Computed values

We ran BEEF-vdW against the same mixture relaxed again on HfMn2C2 (P-3m1) (compare: mixture) and found that its BEEF-vdW decomposition energy ΔEd (compound minus competing-phase mixture) is 45 meV atom⁻¹. When ScPdB (Pmmm) (compare: mixture) is calculated with BEEF-vdW against the same mixture relaxed again, the BEEF-vdW decomposition energy ΔEd (compound minus competing-phase mixture) is 85 meV atom⁻¹. We ran BEEF-vdW against the same mixture relaxed again on CaCr6Sn (Cmcm) (compare: mixture) and found that its BEEF-vdW decomposition energy ΔEd (compound minus competing-phase mixture) is 156 meV atom⁻¹. When TaMnSi2 (Pbam) (compare: mixture) is calculated with BEEF-vdW against the same mixture relaxed again, the BEEF-vdW decomposition energy ΔEd (compound minus competing-phase mixture) is -19 meV atom⁻¹. When Mg5B2 (P-6m2) (compare: mixture) is calculated with BEEF-vdW against the same mixture relaxed again, the BEEF-vdW decomposition energy ΔEd (compound minus competing-phase mixture) is 26 meV atom⁻¹. When YNi2Au3 (C222_1) (compare: mixture) is calculated with BEEF-vdW against the same mixture relaxed again, the BEEF-vdW decomposition energy ΔEd (compound minus competing-phase mixture) is 15 meV atom⁻¹. When YRhZnSi (Cmcm) (compare: mixture) is calculated with BEEF-vdW against the same mixture relaxed again, the BEEF-vdW decomposition energy ΔEd (compound minus competing-phase mixture) is 20 meV atom⁻¹. We ran BEEF-vdW against the same mixture relaxed again on Pt4Au5P (Cmmm) (compare: mixture) and found that its BEEF-vdW decomposition energy ΔEd (compound minus competing-phase mixture) is 15 meV atom⁻¹. When Ta2RhZn (P4/nmm) (compare: mixture) is calculated with BEEF-vdW against the same mixture relaxed again, the BEEF-vdW decomposition energy ΔEd (compound minus competing-phase mixture) is -13 meV atom⁻¹. We ran BEEF-vdW against the same mixture relaxed again on WRuIr2Pt (P21/m) (compare: mixture) and found that its BEEF-vdW decomposition energy ΔEd (compound minus competing-phase mixture) is 94 meV atom⁻¹. We ran BEEF-vdW against the same mixture relaxed again on BaMgO2 (P3_121) (compare: mixture) and found that its BEEF-vdW decomposition energy ΔEd (compound minus competing-phase mixture) is 39 meV atom⁻¹. We ran BEEF-vdW against the same mixture relaxed again on Ta5C3 (Cm) (compare: mixture) and found that its BEEF-vdW decomposition energy ΔEd (compound minus competing-phase mixture) is -4 meV atom⁻¹.